DFT results

A surface Ge atom (bonded to H and 3 Ge; 0.4 Å below the adsorbate-free surface's top heavy atom) beside the adsorbed product of the step MeOH → OMe* + H* (MeOH dissociates at a bond to H) on clean Ge(100)-p(2×2) surface with asymmetric dimers (surface coverage 0.78 nm⁻²) was studied in r2SCAN ΔSCF on r2SCAN+rVV10 geometries (remark: a 3p hole stands in for the 3d one; the product may have lower forms), where its core-level Ge 3d5/2 binding energy (from the vacuum level of the adsorbate-free surface, calibrated to one measured line) equals 33.84 eV, its core-level Ge 3d5/2 binding-energy shift (relative to the substrate's own line) equals 0.04 eV, its initial-state part of the Ge 3d5/2 shift (relative to the substrate's own line) equals -0.17 eV and its final-state (screening) part of the Ge 3d5/2 shift (relative to the substrate's own line) equals 0.21 eV.